DFT results

| crystal | system | theory | remark | result |
|---|---|---|---|---|
| SiCl₄* on rutile TiO₂(110) fluorinated with 5.2 on-top and 5.2 bridging F per nm² | 0.87 intact molecules per nm² | r2SCAN+rVV10 | the surface is metastable, as it has a lower form | shortest nonbonded distance from adsorbate Cl to surface F 3.07 Å; largest change in Si-Cl bond length on adsorption -0.003 Å |
| atomic Cl adsorbed on fluorinated α-Al2O3(0001), with 15.3 bridging F per nm² | surface concentration 0.73E14 cm-2 | r2SCAN+rVV10 | - | shortest nonbonded distance from adsorbate Cl to surface F 2.81 Å |